{"formula": "BaInAuGe2", "sg": "I4mm", "case": "Bi substituting for Ge, 1 in 10", "xc": "PBEsol", "density of states within about 0.4 eV of the Fermi level [states/eV per atom]": 0.352}
{"formula": "Mg2Hf2SbAs", "sg": "Cmcm", "xc": "r2SCAN+rVV10", "density of states within about 0.4 eV of the Fermi level [states/eV per atom]": 0.405}
{"formula": "LaRh2P2", "sg": "P4/nmm", "case": "neutral Rh vacancy (5-fold site), 40-atom cell", "xc": "HSE06", "density of states within about 0.4 eV of the Fermi level [states/eV per atom]": 0.388}
{"formula": "TiCoPtAl", "sg": "I-4m2", "case": "V substituting for Ti, 1 in 8", "xc": "PBEsol", "density of states within about 0.4 eV of the Fermi level [states/eV per atom]": 0.643, "spin polarisation near the Fermi level [%]": 8.71, "net spin moment of the cell [μB]": 1.089, "largest spin moment on one atom [μB]": 0.819}
{"formula": "ordered Ta0.5Nb0.5W1.75Mo0.25", "sg": "No. 156", "xc": "PBEsol", "density of states within about 0.4 eV of the Fermi level [states/eV per atom]": 0.480}
{"formula": "Zr5TaGe4", "sg": "No. 83", "case": "V_Zr^0 defect (4-fold site), 30-atom supercell", "xc": "HSE06", "density of states within about 0.4 eV of the Fermi level [states/eV per atom]": 0.444}
{"formula": "La2RuIrP2O2", "sg": "No. 115", "case": "N_i^0 defect, 32-atom supercell", "xc": "HSE06", "density of states within about 0.4 eV of the Fermi level [states/eV per atom]": 0.098}
{"formula": "TiTaWMo", "sg": "F-43m", "case": "neutral Ti-on-W antisite, 32-atom cell", "xc": "r2SCAN+SOC", "density of states within about 0.4 eV of the Fermi level [states/eV per atom]": 1.163}
{"formula": "CaAg2TeSe4", "sg": "Imma", "case": "neutral Ag vacancy (site 2 of 2), 32-atom cell", "xc": "HSE06", "density of states within about 0.4 eV of the Fermi level [states/eV per atom]": 0.367}
{"formula": "TaWV2S8", "sg": "P-6m2", "case": "N substituting for S (site 4 of 4), 1 in 24", "xc": "HSE06+D3(BJ)", "remark": "doubtful: the run may have ended in a false, metastable or unconverged electronic or spin state", "density of states within about 0.4 eV of the Fermi level [states/eV per atom]": 0.177, "spin polarisation near the Fermi level [%]": 0.34, "net spin moment of the cell [μB]": 6.367}
{"formula": "Pt5GaAs", "sg": "No. 123", "case": "Ge_As defect, on 1 of 4 sublattice sites", "xc": "HSE06", "density of states within about 0.4 eV of the Fermi level [states/eV per atom]": 0.172}
{"formula": "1T-PdSe2", "sg": "No. 164", "case": "Pt_Pd defect, on 1 of 9 sublattice sites", "xc": "LDA", "density of states within about 0.4 eV of the Fermi level [states/eV per atom]": 0.395}
{"formula": "TaSi2", "sg": "P3112", "case": "W substituting for Si, 1 in 18", "xc": "HSE06", "density of states within about 0.4 eV of the Fermi level [states/eV per atom]": 0.266}
{"formula": "Hf2Ga2Al", "sg": "No. 43", "case": "N_i^0 defect, 30-atom supercell", "xc": "r2SCAN+rVV10", "density of states within about 0.4 eV of the Fermi level [states/eV per atom]": 0.368}
{"formula": "Sc8SnSb5", "sg": "No. 82", "case": "Bi_Sb defect (site 1 of 2), on 1 of 10 sublattice sites", "xc": "r2SCAN", "density of states within about 0.4 eV of the Fermi level [states/eV per atom]": 0.923}
{"formula": "DyTl3", "sg": "No. 221", "case": "Cd_Tl defect, on 1 of 24 sublattice sites", "xc": "HSE06", "remark": "doubtful: the cells may be in different spin or electronic states, so their differences needn't come from the stated change", "density of states within about 0.4 eV of the Fermi level [states/eV per atom]": 0.288, "spin polarisation near the Fermi level [%]": 0.59, "net spin moment of the cell [μB]": 40.85, "largest spin moment on one atom [μB]": 5.098}
{"formula": "rutile-type IrO2", "case": "C_O defect, doped with 12.5% carbon", "xc": "LDA", "density of states within about 0.4 eV of the Fermi level [states/eV per atom]": 0.444}
{"formula": "Ti3TaNb3C7", "sg": "No. 160", "xc": "r2SCAN", "density of states within about 0.4 eV of the Fermi level [states/eV per atom]": 0.290}
{"formula": "Ti2Si3", "sg": "P63/mmc", "case": "Mn substituting for Ti, 1 in 16", "xc": "HSE06", "density of states within about 0.4 eV of the Fermi level [states/eV per atom]": 0.367, "spin polarisation near the Fermi level [%]": 3.66, "net spin moment of the cell [μB]": 3.75, "largest spin moment on one atom [μB]": 3.744}
{"formula": "La2Pt4PdGa3", "sg": "No. 21", "case": "Pb_Ga defect (8-fold site), on 1 of 9 sublattice sites", "xc": "HSE06", "density of states within about 0.4 eV of the Fermi level [states/eV per atom]": 0.364}
{"formula": "CoNi2AgAl4", "sg": "P4/mmm", "case": "neutral Co vacancy, 32-atom cell", "xc": "BEEF-vdW", "density of states within about 0.4 eV of the Fermi level [states/eV per atom]": 0.433, "largest spin moment on one atom [μB]": 0.001}
{"formula": "HfMoN", "sg": "No. 156", "case": "P_N defect, on 1 of 9 sublattice sites", "xc": "r2SCAN", "density of states within about 0.4 eV of the Fermi level [states/eV per atom]": 0.400}
{"formula": "La4AgGa", "sg": "No. 124", "case": "Hf_La defect, on 1 of 16 sublattice sites", "xc": "HSE06", "density of states within about 0.4 eV of the Fermi level [states/eV per atom]": 1.007}
{"formula": "La4Ag3Sn", "sg": "No. 139", "xc": "OFR2", "density of states within about 0.4 eV of the Fermi level [states/eV per atom]": 1.038}
{"formula": "Ti3Ir2NiAl3", "sg": "No. 189", "xc": "r2SCAN", "density of states within about 0.4 eV of the Fermi level [states/eV per atom]": 0.377}
{"formula": "Sr2Pt4CuAl3", "sg": "No. 115", "case": "V_Al^0 defect (4-fold site), 30-atom supercell", "xc": "HSE06", "density of states within about 0.4 eV of the Fermi level [states/eV per atom]": 0.335}
{"formula": "Ti4MoC5", "sg": "No. 166", "xc": "HSE06", "density of states within about 0.4 eV of the Fermi level [states/eV per atom]": 0.182}
{"formula": "PdCu", "sg": "No. 166", "xc": "HISS", "density of states within about 0.4 eV of the Fermi level [states/eV per atom]": 0.268}
{"formula": "Ta4Nb2VC7", "sg": "No. 160", "case": "Si_C defect (site 6 of 7), doped with 4.76% silicon", "xc": "HISS", "density of states within about 0.4 eV of the Fermi level [states/eV per atom]": 0.271}
{"formula": "Sr4In2N", "sg": "I41/amd", "xc": "HSE06", "density of states within about 0.4 eV of the Fermi level [states/eV per atom]": 0.345}
{"formula": "TiMn3Ir2Al2", "sg": "No. 115", "case": "Ta_Ti defect, on 1 of 4 sublattice sites", "xc": "PBEsol", "remark": "doubtful", "density of states within about 0.4 eV of the Fermi level [states/eV per atom]": 0.552, "spin polarisation near the Fermi level [%]": 71.68, "net spin moment of the cell [μB]": 5.157, "largest spin moment on one atom [μB]": 2.728}
{"formula": "HfCu2Si2", "sg": "I4/mmm", "case": "Pb substituting for Si, 1 in 10", "xc": "r2SCAN-L", "density of states within about 0.4 eV of the Fermi level [states/eV per atom]": 0.301}